r²SCAN predicts that La₅Ni₆In₁₁ (space group Cmmm) has a shear modulus of elasticity of 41 GPa and a Young's modulus of 105 GPa.

r²SCAN predicts that HfTa₅Nb₆ (space group Immm) has a net spin moment of 0.00 μB/atom.

r²SCAN gives Dy₂Pd₂Ga (space group C2/c) (remark: 4f moments left out) a net spin moment of 0.00 μB/atom.

r²SCAN predicts that Cs₂HfTe₃ (space group C2/c) has a volumetric mass density of 5.02 g/cm3, a formation energy ΔEcp relative to the most competing phases of -23 meV/atom and a cohesive energy of 3.67 eV atom⁻¹.

r²SCAN gives Ca₂ZnN₂ (space group I4/mmm) a volumetric mass density of 3.61 g/cm3, a formation energy ΔEcp relative to the most competing phases of -120 meV/atom and a cohesive energy of 3.91 eV atom⁻¹.

HSE predicts that Pb7SeCl12 (space group R-3) has a calculated band gap of 3.36 eV.

PBE0 predicts that K₂B₄O₇ (space group P1̄) (remark: without LO-TO splitting) has a highest-frequency Γ mode without LO–TO splitting of 1472 cm^-1.

r2SCAN+D4 gives 1T-HfSe₂ a sliding barrier ΔE_slide of 1.80 meV Å⁻² and an interlayer sliding barrier (at the harder gap if there are two) of 1.80 meV Å⁻².

r²SCAN gives Ba2LaAgF8 (space group I4/mmm) a volumetric mass density of 5.19 g/cm3, a formation energy ΔEcp relative to the most competing phases of 49 meV/atom and a cohesive energy of 5.22 eV atom⁻¹.

r2SCAN+U gives Sr₄MnTi₃O₁₂ (space group R3̄m) an E_form of -3.23 eV atom⁻¹.

G₀W₀@r2SCAN, with spin-orbit coupling where it matters, averaged at 300 K, over all directions gives cubic ScN a G₀W₀ mean hole effective mass mh* of 0.551 mₑ.

rev-vdW-DF2 gives ordered ZrSe₁.₅S₁.₅ (space group Pm) an E_form of -1.18 eV atom⁻¹.

r2SCAN0 predicts that monoclinic ScOF (space group P2₁/c) has a calculated band gap of 7.58 eV.

a photodiode's simulation (drift-diffusion, with HSE06's gap and AMSET on r2SCAN's bands) predicts that Bi₂AlSe₂BrCl₄ (space group P1̄) has a PD bandwidth of 2.5084 GHz, a η × f_3dB of 2.51 GHz, a saturation current density J_sat of 254.8 A/cm² and a quantum efficiency under 193 nm illumination of 100 %.

r2SCAN+rVV10 predicts that wurtzite MgTe has a volumetric mass density of 3.77 g/cm3, a formation energy ΔEcp relative to the most competing phases of -494 meV/atom and a cohesive energy of 3.18 eV atom⁻¹. Experiment gives it a density of 3.85 g/cm³ (wurtzite). Experiment gives MgTe (phase not stated) a cohesive energy of 132 kcal/mol, or 2.86 eV per atom (four-coordinate structure).

r2SCAN+rVV10 gives ordered ScSe₀.₇₅S₀.₂₅ (space group R3̄m) an E_form of -1.91 eV atom⁻¹.